Q: What does r2SCAN on HSE06 geometries give for Al_Si in low quartz (silicon dioxide) (charge +1, spin 1, about C2 symmetry, nucleus: O with 1 Si at 1.69 Å and 1 Al at 1.80 Å, with the most spin, mean of 2 alike) (remark: HSE06, which gave the structure, may spread the hole too far; in a test radical the isotropic part was over 25% off the all-electron value)?
A: The isotropic ¹⁷O hyperfine constant A_iso is -32.6 MHz and the anisotropic ¹⁷O hyperfine coupling constant b (A∥ = a + 2b) is -43.6 MHz.

Task: estimate the hybrid DFT (HSE06) result for Ni_Hf in m-hafnium dioxide (charge +2, spin 1, about C1 symmetry, nucleus: O with 3 Hf at 2.02 to 2.18 Å, 2.76 Å from the atom with the most spin) (remark: a lower, rearranged state exists).
Answer: isotropic ¹⁷O hyperfine constant A_iso -4.86 MHz, anisotropic ¹⁷O hyperfine coupling constant b (A∥ = a + 2b) -4.02 MHz, site spin magnetisation (Voronoi-cell integration) 0.047 electrons, PAW-sphere s spin population of the atom 0.002 electrons and site-projected net spin of p character (PAW sphere) 0.043 electrons

Q: What does PBEsol on HSE06 geometries give for Vac_Al in theta-aluminium oxide (charge -1, spin 1, on the Al site with 4 O at a mean 1.77 Å, about C2h symmetry, nucleus: O with 4 Al at 1.80 to 2.05 Å, 2.62 Å from the atom with the most spin, mean of 4 alike)?
A: The isotropic ¹⁷O hyperfine constant A_iso is -2.50 MHz, the anisotropic ¹⁷O hyperfine coupling constant b (A∥ = a + 2b) is -3.61 MHz, the electric quadrupole interaction constant eQV_zz/h of O-17 is -0.89 MHz and the site spin magnetisation (Voronoi-cell integration) is 0.042 electrons.